Calculated properties

- am-SiO2 with a surface F concentration of 4.1 at./nm², C atom (bonded to 2 H and 2 C; C-C 1.52 Å) of intact adsorbed BuPO3H2, adsorbed at an areal density of 0.69/nm²: r2SCAN ΔSCF on r2SCAN+rVV10 geometries (remark: not checked against measurements; one small patch, and a learned potential made the glass; the surface is metastable, as it has a lower form) core-level C 1s binding-energy shift (relative to C bonded to 2 H and 2 C in gaseous BuPO3H2, 1.52 and 1.52 Å from its heavy neighbours) 0.32 eV, initial-state part of the C 1s shift (relative to C bonded to 2 H and 2 C in gaseous BuPO3H2, 1.52 and 1.52 Å from its heavy neighbours) 0.94 eV, final-state (screening) part of the C 1s shift (relative to C bonded to 2 H and 2 C in gaseous BuPO3H2, 1.52 and 1.52 Å from its heavy neighbours) -0.62 eV